Simulation summary

[DFT (r2SCAN)] Re2W2Ca2KRbO16 in P2: volumetric mass density = 5.59 g/cm³, decomposition energy (negative if stable) = 29 meV per atom, E_coh = 5.86 eV/atom